DFT results

1. Ca2Rh2CuSi3 [Amm2]: r2SCAN g(EF) 0.32 per eV per atom
2. Ba₂CuGe₃Pt₄ [P-4m2]: r2SCAN main component Vzz of the EFG tensor at Ba 1.86 ×10²¹ V/m², quadrupole asymmetry parameter for barium 0.69, magnitude of the Ba quadrupole coupling constant 10.6 MHz, frequency of the uppermost Ba NQR line 5.71 MHz, main component Vzz of the EFG tensor at Cu 1.36 ×10²¹ V/m², quadrupole asymmetry parameter for copper 0.00
3. F₆TcTl₂ [P-3m1]: HSE06 calculated bandgap energy 4.26 eV
4. Ti6PdAs2 [P-62m]: r2SCAN main component Vzz of the EFG tensor at As 2.23 ×10²¹ V/m², quadrupole asymmetry parameter for arsenic 0.00, magnitude of the As quadrupole coupling constant 16.8 MHz, frequency of the uppermost As NQR line 8.39 MHz
5. Al₂FeRh₄Zn [P4/mmm]: r2SCAN R at λ = 450 nm 53 %, R at λ = 550 nm 54 %, R at λ = 633 nm 53 %, R at λ = 650 nm 53 %
6. As₂Co₂CuO₈ [P-1]: r²SCAN+U mean atoms-in-molecules (AIM) basin volume for Cu 11.4 Å3, mean atoms-in-molecules (AIM) basin volume for Co 10.4 Å3, mean atoms-in-molecules (AIM) basin volume for As 7.3 Å3, mean atoms-in-molecules (AIM) basin volume for O 13.7 Å3
7. Ag₃Sc₂Se₆Y [C2/m]: r2SCAN electron effective mass me* along the b direction 1.0 mₑ, electron effective mass at 7° from the normal to the bc plane 1.1 mₑ, effective mass of electrons at an angle of 7° to the crystallographic c axis 2.0 mₑ
8. AcH₂O₆Pu [P-1]: r²SCAN+U magnitude of the spin contribution to the plutonium magnetic moment in the presence of SOC 0.95 Bohr magnetons